With r2SCAN+rVV10, we obtain for 2H-GaS a minimum optical vibrational frequency of 23 cm^-1, a frequency of the highest optical mode at the Γ point (LO–TO splitting included) of 366 cm^-1 and a summed width of the hyperbolic frequency windows of 48 cm^-1.